First-principles data

We ran PBEsol on Ni4SnSi3 (space group Pmm2) and found that its volume per atom is 12.6 Å³ per atom.
When unstrained Y2O3 (Ia-3) is measured, the band gap is 5.6 eV (approximate value). We ran PBE0@PBE on hexagonal Y₂O₃ (space group P3̄m1) (biaxially strained by +1% in the (0001) plane) and found that its theoretical largest gap near EF is 6.579 eV and its theoretical energy gap between occupied and unoccupied states is 6.579 eV.
When Cd substituting for Sn in Au5Sn (space group R32) (1 in 4) is calculated with PET-OMat-S (machine-learned potential), the substitution energy E_sub is -0.19 eV.
We ran LDA on the ordered Sn₀.₅Ge₀.₅O₂ (100) surface (space group Cmmm) (12.9 Å slab) and found that its electron affinity is 7.55 eV.
When IrCoGeSi (space group P2₁) is calculated with PBE (remark: without LO-TO splitting), the highest Γ-point phonon frequency is 377 cm⁻¹.
We ran r2SCAN on Zn substituting for Si (next to 6 Si, 5 Ti and 1 W) in WTi3Si2Ge2 (space group Pm) (1 in 8) and found that its DOS near EF (about ±0.4 eV) is 0.572 states/eV per atom.
When Si₂As₂O (space group Cmc2₁) is calculated with MACE-MPA-0 (machine-learned potential), the volume per atom is 21.2 Å³ per atom.
We ran SCAN on Ge_Zr (q = 0) (site 2 of 2) in Zr₂SiGeO₈ (space group C2) (24-atom supercell, elemental reference states) (remark: doubtful: it includes the strain energy of another functional's geometry) and found that its defect formation energy is 8.27 eV.